Simulation summary

We ran DD-PBE0 on HSE06 geometries on a Mo–F defect pair (Mo_In–F_i) in bixbyite indium oxide (charge 0, spin 1, on the In site with 6 O at a mean 2.19 Å, about C1 symmetry, nucleus: In with 6 O at 2.11 to 2.21 Å, 3.41 Å from the atom with the most spin) (remark: the isotropic part lacks core polarization) and found that its isotropic ¹¹⁵In hyperfine coupling a is 74.3 MHz and its axial ¹¹⁵In hyperfine coupling b (A∥ = a + 2b) is 0.94 MHz.